HOCl + SiH2(SiH3)2 reaction yielding HCl + SiH(OH)(SiH3)2 in water, un-ionized molecules at 1 M in pure water, without explicit solvation by PBE0-D3(BJ)/SMD//B3LYP-D4 (remark: checked against only a few measurements) => Gibbs free energy change for the reaction at 25 °C -309.5 kJ/mol
GaN(10-10), with one NH2 on each top Ga and one H on each top N, band of the antisymmetric N-H stretch of weakly hydrogen-bonded NH2 bonded to Ga (6 modes per cell), 1.0 nm² cell by r2SCAN+rVV10 (remark: rough for a hydrogen-bonded group) => anharmonic frequency (Morse estimate) 3351 cm-1